{"compound": "bare Pt(111) substrate", "system": "ordered monolayer of the amine C8H19N (R-NH2 → RNH2*, R = octyl), 4.28 molecules per nm², 2 per cell", "method": "optB88-vdW on rev-vdW-DF2 geometries", "remark": "not checked against measurements; noisy by about 0.05 eV", "Φ_bare [eV]": 5.99}
{"compound": "bare Cu(100) substrate", "system": "ordered monolayer of the thiol C11H22S (R-SH → RS* + ½ H2, R = undec-10-enyl), 3.94 molecules per nm², 1 per cell", "method": "r²SCAN+rVV10 on rev-vdW-DF2 geometries", "remark": "not checked against measurements", "Φ_bare [eV]": 4.66}
{"compound": "bare CoSi2(111), ending in a Si-Co-Si trilayer", "system": "ordered monolayer of the thiol C10H5F17S (R-SH → RS* + ½ H2, R = 1H,1H,2H,2H-perfluorodecyl), 2.34 molecules per nm², 2 per cell", "method": "optB88-vdW on rev-vdW-DF2 geometries", "remark": "not checked against measurements; noisy by about 0.05 eV", "Φ_bare [eV]": 5.32}
{"compound": "bare tetragonal W2N(001), of the β-Mo2N type", "system": "ordered monolayer of the thiol C4H10S (R-SH → RS* + ½ H2, R = butyl), 5.46 molecules per nm², 1 per cell", "method": "r²SCAN+rVV10 on rev-vdW-DF2 geometries", "remark": "not checked against measurements", "Φ_bare [eV]": 3.92}
{"compound": "bare β-Mo2N(001)", "system": "ordered monolayer of the phosphonic acid C6H7O3P (R-PO(OH)2 → RPO3H* + ½ H2, R = phenyl), 3.69 molecules per nm², 2 per cell", "method": "rev-vdW-DF2", "remark": "not checked against measurements; r2SCAN+rVV10's magnetism here may be an artefact", "Φ_bare [eV]": 4.13}
{"compound": "bare Ag(111) substrate", "system": "ordered monolayer of the alkyne C14H26 (R-C≡CH → RCC* + ½ H2, R = dodecyl), 3.97 molecules per nm², 2 per cell", "method": "optB88-vdW on rev-vdW-DF2 geometries", "remark": "not checked against measurements; noisy by about 0.05 eV", "Φ_bare [eV]": 4.81}
{"compound": "bare (110)-oriented RuO2 surface", "system": "ordered monolayer of the carboxylic acid C19H38O2 (R-COOH → RCOO* + H*, R = octadecyl, H* on a surface anion), 5.1 molecules per nm², 2 per cell", "method": "optB88-vdW on rev-vdW-DF2 geometries", "remark": "not checked against measurements; r2SCAN+rVV10's magnetism here may be an artefact; noisy by about 0.05 eV", "Φ_bare [eV]": 5.75}
{"compound": "bare Au(111) substrate", "system": "ordered monolayer of the phosphonic acid C11H23O3P (R-PO(OH)2 → RPO3H* + ½ H2, R = undec-10-enyl), 4.58 molecules per nm², 1 per cell", "method": "optB88-vdW on rev-vdW-DF2 geometries", "remark": "not checked against measurements; noisy by about 0.05 eV; without the herringbone reconstruction", "Φ_bare [eV]": 5.46}
{"compound": "bare Al(111) substrate", "system": "ordered monolayer of the carboxylic acid C13H10O2 (R-COOH → RCOO* + ½ H2, R = biphenyl-4-yl), 3.63 molecules per nm², 1 per cell", "method": "r²SCAN+rVV10 on rev-vdW-DF2 geometries", "remark": "not checked against measurements", "Φ_bare [eV]": 4.17}
{"compound": "bare Ir(111) substrate", "system": "ordered monolayer of the carboxylic acid C12H24O3 (R-COOH → RCOO* + ½ H2, R = 11-hydroxyundecyl), 4.49 molecules per nm², 2 per cell", "method": "rev-vdW-DF2", "remark": "not checked against measurements", "Φ_bare [eV]": 5.78}
{"compound": "bare RuAl(110)", "system": "ordered monolayer of the phosphonic acid C2H7O3P (R-PO(OH)2 → RPO3H* + ½ H2, R = ethyl), 3.99 molecules per nm², 1 per cell", "method": "optB88-vdW on rev-vdW-DF2 geometries", "remark": "not checked against measurements; r2SCAN+rVV10's magnetism here may be an artefact; noisy by about 0.05 eV", "Φ_bare [eV]": 4.91}
{"compound": "bare Ta(110) substrate", "system": "ordered monolayer of the carboxylic acid C3H6O2 (R-COOH → RCOO* + ½ H2, R = ethyl), 3.72 molecules per nm², 2 per cell", "method": "rev-vdW-DF2", "remark": "not checked against measurements", "Φ_bare [eV]": 5.00}
{"compound": "bare (100)-oriented TiN surface", "system": "ordered monolayer of the alkyne C8H6 (R-C≡CH → RCC* + ½ H2, R = phenyl), 3.74 molecules per nm², 1 per cell", "method": "optB88-vdW on rev-vdW-DF2 geometries", "remark": "not checked against measurements; noisy by about 0.05 eV", "Φ_bare [eV]": 3.20}
{"compound": "bare Ti(0001)", "system": "ordered monolayer of the phosphonic acid C12H27O3P (R-PO(OH)2 → RPO3H* + ½ H2, R = dodecyl), 3.37 molecules per nm², 1 per cell", "method": "r²SCAN+rVV10 on rev-vdW-DF2 geometries", "remark": "not checked against measurements; r2SCAN+rVV10's magnetism here may be an artefact", "Φ_bare [eV]": 4.63}